Simulation summary

We ran r2SCAN+rVV10 on Y(NH3)5(BH4)3 [P63] and found that its N 2p PDOS per atom integrated over occupied states is 4.3, its N 2p-band center vs. VBM (occupied states) is -4.30 eV, its H 1s PDOS per atom integrated over occupied states is 0.7, its H 1s-band center vs. VBM (occupied states) is -3.46 eV, its Y 4d PDOS per atom integrated over occupied states is 1.2 and its Y 4d-band center vs. VBM (occupied states) is -2.05 eV.
When Rb12NpO7 [R-3] is calculated with r2SCAN+rVV10, the Rb 4p PDOS per atom integrated over occupied states is 6.0, the EF-referenced center of mass of the occupied Rb 4p partial DOS is -12.53 eV, the Np 6d PDOS per atom integrated over occupied states is 1.7, the EF-referenced center of mass of the occupied Np 6d partial DOS is -4.07 eV, the Np 5f PDOS per atom integrated over occupied states is 3.6 and the EF-referenced center of mass of the occupied Np 5f partial DOS is -2.52 eV.
We ran r2SCAN+rVV10 on Tl2Po3 [C2/c] and found that its Tl 6s PDOS per atom integrated over occupied states is 1.9, its Tl 6s-band center vs. VBM (occupied states) is -5.46 eV, its Tl 6p PDOS per atom integrated over occupied states is 1.2, its Tl 6p-band center vs. VBM (occupied states) is -3.86 eV, its Po 6p PDOS per atom integrated over occupied states is 4.0 and its Po 6p-band center vs. VBM (occupied states) is -2.38 eV.
When CaLaFeCrO6 [Pc] is calculated with r2SCAN+U, the La 5d PDOS per atom integrated over occupied states is 1.2, the La 5d-band center vs. VBM (occupied states) is -3.22 eV, the La 4f PDOS per atom integrated over occupied states is 0.2, the La 4f-band center vs. VBM (occupied states) is -2.18 eV, the Fe 3d PDOS per atom integrated over occupied states is 5.6 and the Fe 3d-band center vs. VBM (occupied states) is -5.82 eV.
When WS8Cl6 [P-1] is calculated with r2SCAN+rVV10, the W 5d PDOS per atom integrated over occupied states is 4.2, the S 3p PDOS per atom integrated over occupied states is 4.1, the Cl 3p PDOS per atom integrated over occupied states is 5.2 and the Cl 3p-band center vs. VBM (occupied states) is -3.16 eV.
When Ca3Mg2Rh [C2/c] is calculated with DFT (r2SCAN), the Rh 4d PDOS per atom integrated over occupied states is 9.0 and the EF-referenced center of mass of the occupied Rh 4d partial DOS is -1.91 eV.
We ran DFT (r2SCAN) on Ca2Pd3As3 [Immm] and found that its Pd 4d PDOS per atom integrated over occupied states is 9.3, its EF-referenced center of mass of the occupied Pd 4d partial DOS is -3.24 eV, its As 4s PDOS per atom integrated over occupied states is 1.7, its EF-referenced center of mass of the occupied As 4s partial DOS is -11.55 eV, its As 4p PDOS per atom integrated over occupied states is 4.0 and its EF-referenced center of mass of the occupied As 4p partial DOS is -3.67 eV.
We ran DFT (r2SCAN) on BaCu6Te6Se [P2] and found that its Ba 5p PDOS per atom integrated over occupied states is 6.0, its EF-referenced center of mass of the occupied Ba 5p partial DOS is -14.15 eV, its Cu 3d PDOS per atom integrated over occupied states is 9.8, its EF-referenced center of mass of the occupied Cu 3d partial DOS is -2.74 eV, its Te 5s PDOS per atom integrated over occupied states is 1.8 and its EF-referenced center of mass of the occupied Te 5s partial DOS is -11.93 eV.
We ran r2SCAN+rVV10 on CsUSe2F [P2_1/m] and found that its Se 4p PDOS per atom integrated over occupied states is 4.6, its Se 4p-band center vs. VBM (occupied states) is -2.34 eV, its F 2p PDOS per atom integrated over occupied states is 5.4 and its F 2p-band center vs. VBM (occupied states) is -6.10 eV.
When Sc4ZrNi2Bi [I4/mcm] is calculated with DFT (r2SCAN), the Sc 3d PDOS per atom integrated over occupied states is 1.8, the EF-referenced center of mass of the occupied Sc 3d partial DOS is -1.58 eV, the Zr 4d PDOS per atom integrated over occupied states is 3.3, the EF-referenced center of mass of the occupied Zr 4d partial DOS is -1.90 eV, the Ni 3d PDOS per atom integrated over occupied states is 8.8 and the EF-referenced center of mass of the occupied Ni 3d partial DOS is -2.28 eV.
We ran DFT (r2SCAN) on K5ThF9 [Cmc2_1] and found that its K 3p PDOS per atom integrated over occupied states is 6.0, its K 3p-band center vs. VBM (occupied states) is -9.93 eV, its Th 6d PDOS per atom integrated over occupied states is 1.2, its Th 6d-band center vs. VBM (occupied states) is -2.35 eV, its Th 5f PDOS per atom integrated over occupied states is 0.6 and its Th 5f-band center vs. VBM (occupied states) is -1.60 eV.
We ran r2SCAN+rVV10 on Rb3MgI5 [I4/mcm] and found that its Rb 4p PDOS per atom integrated over occupied states is 6.0, its Rb 4p-band center vs. VBM (occupied states) is -10.23 eV, its I 5p PDOS per atom integrated over occupied states is 5.7 and its I 5p-band center vs. VBM (occupied states) is -1.43 eV.
When C6H3O2NCl2 [P-1] is calculated with r2SCAN+rVV10, the C 2p PDOS per atom integrated over occupied states is 2.6, the C 2p-band center vs. VBM (occupied states) is -4.75 eV, the H 1s PDOS per atom integrated over occupied states is 0.7, the H 1s-band center vs. VBM (occupied states) is -5.60 eV, the O 2p PDOS per atom integrated over occupied states is 4.3 and the O 2p-band center vs. VBM (occupied states) is -3.56 eV.
When SnSb3 [Pmm2] is calculated with r2SCAN+rVV10, the Sb 5p PDOS per atom integrated over occupied states is 3.2 and the EF-referenced center of mass of the occupied Sb 5p partial DOS is -3.15 eV.
When Sc2PtSn2 [C2/m] is calculated with DFT (r2SCAN), the Sc 3d PDOS per atom integrated over occupied states is 1.8, the EF-referenced center of mass of the occupied Sc 3d partial DOS is -1.98 eV, the Pt 5d PDOS per atom integrated over occupied states is 9.0, the EF-referenced center of mass of the occupied Pt 5d partial DOS is -4.02 eV, the Sn 5s PDOS per atom integrated over occupied states is 1.4 and the EF-referenced center of mass of the occupied Sn 5s partial DOS is -8.04 eV.
When RbTl2ScF6 [P2_1/c] is calculated with DFT (r2SCAN), the Sc 3d PDOS per atom integrated over occupied states is 1.0, the Sc 3d-band center vs. VBM (occupied states) is -2.89 eV, the F 2p PDOS per atom integrated over occupied states is 5.6 and the F 2p-band center vs. VBM (occupied states) is -2.18 eV.